Task: estimate the ωB97M-V//r2SCAN+rVV10 result for the reaction O-SiMe3* + NH2 → O-SiMe2(CH2)* + NH3 (hydrogen abstraction by a radical; following O-H* + SiMe3(NMe2) → O-SiMe3* + HNMe2; the grafted Si is bonded to one O of the surface) on low-cristobalite SiO2(101) with 4.9 single silanol groups per square nanometre (cell cross-section 1.63 nm² parallel to the surface) (remark: not checked against measurements; depends on whether the radical takes a hydrogen bond).
Answer: activation energy with respect to the adsorbed reactant 0.82 eV, ETS − E(separated reactants) 0.40 eV and reverse barrier from the adsorbed products 0.87 eV

Task: estimate the rev-vdW-DF2 result for the saddle point for O migration into the Rh(110) surface (oxygen coverage 1.6 nm⁻², connecting the most favorable sites on the surface and at most 2.15 Å beneath it).
Answer: frozen-host vibration frequency of the oxygen atom for the softer of its two modes transverse to the path 403 cm⁻¹ and O local vibrational mode (LVM) frequency, higher of two normal to the migration path, host frozen 503 cm⁻¹

Task: estimate the LAK on r2SCAN geometries result for a Zn atom (bonded to 5 O; 2.36 Å from the defect) at interstitial H (charge -1; as a hydroxyl; nearest metals Zn at 2.4 Å, Zn at 2.5 Å, Zn at 2.8 Å, In at 2.9 Å and Ga at 2.9 Å) in amorphous In-Ga-Zn oxide (In:Ga:Zn = 1:3:2) (remark: such values missed their lab check; a learned potential made the glass; metals trap two of the electrons, and in HSE06 such forms are almost never as stable as charge +1).
Answer: electric quadrupole interaction constant C_Q(⁶⁷Zn) -21.7 MHz

Q: What does r²SCAN give for an In atom (neighbours O at 2.05, 2.11, 2.12, 2.19 and 2.28 Å; nearest metal In at 3.06 Å; 4.38 Å from the defect) at an O vacancy (charge +1; the missing O was bonded to 1 In and 2 Ga; nearest metals Ga at 1.8 Å, In at 1.9 Å, Ga at 2.9 Å, In at 3.0 Å and Zn at 3.3 Å) in amorphous In-Ga-Zn oxide (In:Ga:Zn = 4:2:3) (remark: a learned potential made the glass; this form is never the stable one in HSE06)?
A: The site-projected s spin magnetisation (PAW sphere) is 0.003 electrons, the atomic p spin population (PAW sphere) is 0.002 electrons and the local d spin magnetization in the PAW sphere is 0.001 electrons.